DFT results

compound; symmetry; case; theory; remark; enthalpy of formation [eV per atom]
In₂Al₅As₆Bi; R3m, rhombohedral; -; SCAN+rVV10; doubtful: it includes the strain energy of another functional's geometry; -0.38
HfPd4Ga3; R-3m; -; PET-OMAD-S (machine-learned potential); -; -0.67
TaHfGe; P4/nmm, tetragonal; -; LAK; doubtful: it includes the strain energy of another functional's geometry; -0.54
Si₃CGe₂; P4̄m2, tetragonal; -; DFT (r2SCAN); -; 0.27
Nb₂Ti₃C₄; C2/m, monoclinic; -; WC; doubtful: it includes the strain energy of another functional's geometry; -0.87
AuSb; P2₁/m, monoclinic; -; RPA@r2SCAN; doubtful: it includes the strain energy of another functional's geometry; 0.03
C15 Ni₂Y; -; -; DFT (PBEsol); -; -0.44
Al₄Cu₂Ti₃; C2/m, monoclinic; -; PET-OMAD-S (machine-learned potential); -; -0.34
Cu₅Ru; P4/mmm, tetragonal; -; PET-OMAD-S (machine-learned potential); -; 0.12
Al₂TeSe; Ima2, orthorhombic; -; vdW-DF-cx; doubtful: it includes the strain energy of another functional's geometry; -0.37
ZrAuAg; I4mm; -; RPA@r2SCAN; -; -0.34
Pb₂GeTe₄; P2₁/m, monoclinic; -; DFT (LDA); doubtful: it includes the strain energy of another functional's geometry; -0.08
Pd3CuIn2; P3m1; -; optB88-vdW; doubtful: it includes the strain energy of another functional's geometry; -0.06
Sn₂TaHf₃; P3̄m1, trigonal; -; hybrid DFT (HSE06); doubtful: it includes the strain energy of another functional's geometry; -0.27
CoRu₃TaTi₃; P4mm, tetragonal; -; TM; doubtful: it includes the strain energy of another functional's geometry; -0.59
YbIrIn5; P4/mmm; -; MACE-MPA-0 (machine-learned potential); -; -0.34
Mn₄V₃SrO₁₂; R3̄, rhombohedral; -; PBE+U; -; -2.25
AlIrBa₂; R3m, rhombohedral; -; MACE-MPA-0 (machine-learned potential); -; -0.39
Pb2AuO2I; R-3m; -; LAK; doubtful: it includes the strain energy of another functional's geometry; -0.97
C₄H₁₅B₁₁Br₆Sn; P1̄, triclinic; -; r2SCAN+D3(BJ); -; -0.33
Na₂CsP; R3m, rhombohedral; -; RPA@r2SCAN; -; -0.39
Cu₂NiFe; I4̄m2, tetragonal; -; DFT (PBEsol); -; 0.08
Cu₃LaO₄; Pm3̄n, cubic; -; hybrid DFT (HSE06); -; -1.33
MgHg2Zn3Te6; P3m1; -; SevenNet-l3i5 (machine-learned potential); -; -0.42
Nb₃TiSe₈; P3̄m1, trigonal; -; r2SCAN+rVV10; -; -1.02
Sr2HfZrSb4; P2/m; -; DFT (PBEsol); -; -0.79
Zn₂Rh₄HfCd; P4/mmm, tetragonal; -; LAK; doubtful: it includes the strain energy of another functional's geometry; -0.58
PtLaIn₂; Cmcm, orthorhombic; -; BEEF-vdW; -; -0.73
Ga2AlAs3; Cmc21; Cmc21 order with 33% unlike pairs; MACE-MPA-0 (machine-learned potential); -; -0.40
Cu2SiSe3; Cc; -; hybrid DFT (HSE06); doubtful: it includes the strain energy of another functional's geometry; -0.43
Ni₂NbTi₃; P4/mmm, tetragonal; -; DFT (PBEsol); -; -0.23
C₇H₆Bi₂; P2₁, monoclinic; -; rVV10; -; 0.16